Calculated properties

MgHg2MnTe4 (space group P-4m2) was studied in HISS (remark: not the ground state), where its V/N equals 33.9 A^3/atom. Within r2SCAN, Ba2LaAuO6 (barium lanthanum gold oxide) (space group Fm-3m) is found to have a formation enthalpy of -2.26 eV atom⁻¹. Within PET-OMAD-S (machine-learned potential), NiCu3 (space group Pmmm) (remark: without LO-TO splitting) is found to have a maximum zone-center phonon frequency (no LO-TO splitting) of 269 cm⁻¹. ordered Cd0.2Mg0.8Se0.8Te0.2 (space group Imm2) was studied in r2SCAN (remark: without LO-TO splitting), where its maximum zone-center phonon frequency (no LO-TO splitting) equals 318 cm⁻¹.